Computed values

compound; space group; case; functional; remark; highest phonon wavenumber at q = 0 (without LO–TO splitting) [cm^-1]
CsCl-type MgAu; -; -; PBE; "doubtful; without LO-TO splitting"; 171
MgSnN2 (magnesium tin nitride); R3m, #160; at 10 GPa; PBE; without LO-TO splitting; 686
Li3SbO4; I4/mmm; +1.6% biaxial strain in the (001) plane; PBEsol; without LO-TO splitting; 709
MgZnO2; P-6m2; +1.6% uniaxial strain along [0001], other dimensions held; PBEsol; without LO-TO splitting; 507
Na3Cl2Br; Immm, #71; -; WC; without LO-TO splitting; 197
InSrH3; Pm-3m; on the lattice of LiSrH3; PET-OMat-S (machine-learned potential); without LO-TO splitting; 1313
Li2Mn3VO8; C2/m, #12; -; PET-OMat-S (machine-learned potential); without LO-TO splitting; 648
BaBrI; F-43m, #216; at 4 GPa; PBE+D3(BJ); without LO-TO splitting; 120